{"compound": "FeCo2Ir", "space_group": "Fm-3m, cubic", "method": "r2SCAN", "states at the Fermi level per eV per atom of its element (Fe 3d)": 0.89, "states at the Fermi level per eV per atom of its element (Co 3d)": 0.59, "states at the Fermi level per eV per atom of its element (Ir 5d)": 0.85}
{"compound": "Nb2MoCo", "space_group": "P4/mmm, tetragonal", "method": "r2SCAN", "nearest neighbours (Nb–Co) [Å]": 2.72, "nearest neighbours (Nb–Mo) [Å]": 2.75}